Simulation summary

Within HSE06 on r²SCAN geometries, an O atom (bonded to 2 In and 1 Ga; 2.72 Å from the defect) at an O vacancy holding two H (charge 0; as two H on metals; the missing O was bonded to 4 In; nearest metals In at 2.1 Å, In at 2.3 Å, In at 2.3 Å, In at 2.5 Å and Zn at 3.5 Å) in low-density amorphous structure of InGaZnO₄ at 5.53 grams per cubic centimetre (remark: such values missed their lab check; a learned potential made the glass; the structure isn't a minimum in HSE06) is found to have a quadrupole coupling C_Q of ¹⁷O of 5.40 MHz.